DFT results

(121) orthorhombic In1 O3 Sm1 surface (Pnma) | band alignment in G0W0 (on r²SCAN's bands) (remark: about 0.6 eV less on a face of like energy; 4f levels left out) | ionisation energy by G0W0 7.84 eV | electron affinity by G0W0 3.08 eV | barrier for holes from rutile TiO2 by G0W0 -0.34 eV | limiting barrier from rutile TiO2 by G0W0 -0.34 eV
triclinic Fe2 Sn13 (P-1) | r2SCAN | bulk modulus 41 GPa
tetragonal Be1 Mg1 Se2 (I-42d) | G₀W₀@r²SCAN (with r²SCAN's spin-orbit coupling added) | calculated least direct gap by G0W0 with spin-orbit coupling 4.43 eV | calculated excess of the least direct gap over the band gap by G0W0 with spin-orbit coupling 0.00 eV
tetragonal Al1 Cu2 Ga1 Se4 (I-4) | r²SCAN+rVV10 | formation energy -0.65 eV per atom